r2SCAN meta-GGA predicts that V3Mn5Si16 (space group No. 16) has a net magnetic moment μ of 0.00 μB/atom.

r2SCAN+rVV10 gives YAl3C3 (space group No. 62) an incompressibility of 168 GPa.